First-principles data

Task: estimate the r²SCAN result for Mn2AlGe (I4mm) (remark: doubtful: the cells may be in different spin or electronic states, so their differences needn't come from the stated change).
Answer: minimum optical phonon frequency ω_min at the Γ point (imaginary modes negative) 118.2 cm-1

Q: What does MACE-MPA-0 (machine-learned potential) give for tetragonal TlAgTe (P4/nmm, #129)?
A: The minimum optical phonon frequency ω_min at the Γ point (imaginary modes negative) is 20.89 cm-1.

Task: estimate the GGA-PBEsol result for triclinic Ge₃Se₄O₂ (P1, #1) (+1.2% (010) biaxial strain).
Answer: minimum optical phonon frequency ω_min at the Γ point (imaginary modes negative) 44.09 cm-1, mean high-frequency relative permittivity 8.069 and directionally averaged long-wavelength refractive index 2.841

Q: What does PET-OMat-S (machine-learned potential) give for rhombohedral PbBaSe₂ (R3̄m, #166)?
A: The minimum optical phonon frequency ω_min at the Γ point (imaginary modes negative) is 39.92 cm-1.

Q: What does r²SCAN give for orthorhombic Cu₄CdCaO₆ (Pmm2, #25)?
A: The minimum optical phonon frequency ω_min at the Γ point (imaginary modes negative) is 77.92 cm-1.

Q: What does r²SCAN give for ScNbO4 (C2/m)?
A: The minimum optical phonon frequency ω_min at the Γ point (imaginary modes negative) is 83.50 cm-1.

Q: What does GGA-PBEsol give for orthorhombic RuNb₂TiN₂ (Imm2, #44)?
A: The minimum optical phonon frequency ω_min at the Γ point (imaginary modes negative) is 131.6 cm-1, the electron-phonon coupling parameter is 0.333 and the electron MFP at 300 K is 4.008 nm.

Task: estimate the r²SCAN result for monoclinic YLi₅O₄ (C2/m, #12).
Answer: minimum optical phonon frequency ω_min at the Γ point (imaginary modes negative) -101.3 cm-1, mean high-frequency relative permittivity 3.210 and directionally averaged long-wavelength refractive index 1.792

Q: What does PET-MAD-S 1.6+D3(BJ) (machine-learned potential) give for trigonal Zn₃Hg₂CdSe₆ (P3m1, #156)?
A: The minimum optical phonon frequency ω_min at the Γ point (imaginary modes negative) is 16.72 cm-1.

Task: estimate the GGA-PBEsol result for trigonal Ga₉NAs₈ (P31m, #157) (+2.4% (101̄0) biaxial strain) (remark: doubtful: differences from other cells or methods may come from unequal k-meshes, smearings or other settings).
Answer: minimum optical phonon frequency ω_min at the Γ point (imaginary modes negative) 54.89 cm-1

Task: estimate the GGA-PBEsol result for rhombohedral Cu₂CoLa (R3m, #160).
Answer: minimum optical phonon frequency ω_min at the Γ point (imaginary modes negative) 68.21 cm-1

Task: estimate the r²SCAN result for tetragonal iron diantimonide (FeSb₂) (I4/mcm, #140).
Answer: minimum optical phonon frequency ω_min at the Γ point (imaginary modes negative) 70.00 cm-1

Q: What does PET-OMat-S (machine-learned potential) give for L10 PtV?
A: The minimum optical phonon frequency ω_min at the Γ point (imaginary modes negative) is 166.8 cm-1.

Q: What does PET-OMat-S (machine-learned potential) give for tetragonal Zn₂MnBa₂P₂O₂ (I4/mmm, #139)?
A: The minimum optical phonon frequency ω_min at the Γ point (imaginary modes negative) is 58.97 cm-1.

Q: What does r²SCAN give for monoclinic calcium wolframate (CaWO₄) (P2/c, #13)?
A: The minimum optical phonon frequency ω_min at the Γ point (imaginary modes negative) is 80.43 cm-1, the mean high-frequency relative permittivity is 3.906 and the directionally averaged long-wavelength refractive index is 1.976.
When CaWO4 (scheelite, I41/a) is measured, the electronic permittivity is 3.65 (in the basal plane) and the refractive index is 1.918 (at 589 nm).

Q: What does PET-OMAD-S (machine-learned potential) give for trigonal Al₂InSc₃N₆ (P3̄m1, #164)?
A: The minimum optical phonon frequency ω_min at the Γ point (imaginary modes negative) is 90.88 cm-1, the directionally averaged lattice thermal conductivity κL at 300 K is 10.23 W/(m K), the κL perpendicular to c at 300 K is 11.34 W/(m K), the κL along the c axis at 300 K is 8.020 W/(m K) and the mean κ_lat of the monoisotopic crystal at T = 300 K is 10.24 W/(m K).